DFT results

| formula | symmetry | case | theory | volume per atom [Å^3/atom] |
|---|---|---|---|---|
| CrW2Ta2Ti | C2/m, monoclinic | uniaxial [100] strain of +2.4% | GGA-PBEsol | 16 |
| tungsten trisulfide | P4/nmm, tetragonal | pressure: 2 GPa | PBE+D3(BJ) | 27 |